Calculated properties

r2SCAN+rVV10 predicts that tetragonal AgLiB$_2$O$_4$ in I$\bar{4}$, tetragonal has an elastic shear modulus of 68 GPa and a modulus of elasticity in tension of 182 GPa. r2SCAN predicts that BaTa2O6 in Fm-3m has a formation energy per atom of -3.21 eV/atom. r2SCAN gives MgNi2H4 in I4/mmm an atomic volume of 7.3 Å³/atom. r2SCAN+rVV10 gives orthorhombic Ag$_2$BaSiTe$_4$ in I222, orthorhombic a crystallographic density D$_x$ of 5.88 g/cm³, an E$_{coh}$ of 3.54 eV/atom and a D(E$_F$) of 0.019 per eV per atom.